Crystal, Symmetry, System, Functional, Result
CVMo, P3m1, 1 + 1 superlattice, r2SCAN meta-GGA, density 7.551 g/cm³; mean distance to the nearest neighbour 2.054 Å; lattice constant a 2.973 Å; lattice constant c 4.565 Å; mean distance from V to its 3 nearest neighbours 2.024 Å; mean distance from Mo to its 3 nearest neighbours 2.114 Å
GaAlO3, R3c, -, HSE06 hybrid DFT, density 5.317 g/cm³; mean distance to the nearest neighbour 1.878 Å; lattice constant a 4.873 Å; lattice constant c 13.19 Å; mean distance from Ga to its 6 nearest neighbours 1.997 Å
TiCu5, #65, -, r2SCAN meta-GGA, density 8.194 g/cm³; mean distance to the nearest neighbour 2.538 Å; lattice constant a 3.770 Å; lattice constant b 10.85 Å; lattice constant c 3.624 Å; mean distance from Cu to its 12 nearest neighbours 2.593 Å
GdZn2SiGe, #123, 1:1 superlattice, DFT (PBEsol), density 7.297 g/cm³; mean distance to the nearest neighbour 2.592 Å; lattice constant a 4.009 Å; lattice constant c 11.01 Å; mean distance from Ge to its 5 nearest neighbours 2.555 Å; mean distance from Si to its 5 nearest neighbours 2.458 Å